Computed values

Formula & Space group & Theory & Result \\
\hline
rhombohedral NpPbLi$_2$O$_6$ & No. 146 & HSE & calculated direct band gap 2.96 eV \\
tetragonal MgAc$_2$N$_2$I$_2$ & No. 139 & HSE & calculated direct band gap 1.98 eV; calculated E$_{gap}$ with SO coupling 1.44 eV; calculated spin-orbit-corrected direct band-gap energy 1.93 eV \\
triclinic V$_2$CrO$_6$ & No. 2 & HSE & calculated direct band gap 2.84 eV \\
tetragonal Ag$_2$NaSbS$_4$ & No. 121 & HSE & calculated direct band gap 1.84 eV; calculated E$_{gap}$ with SO coupling 1.83 eV; calculated spin-orbit-corrected direct band-gap energy 1.83 eV \\